gaseous BiH, name: bismuth monohydride | ωB97X-D3(BJ) | distance between the bismuth and hydrogen atoms 1.783 angstrom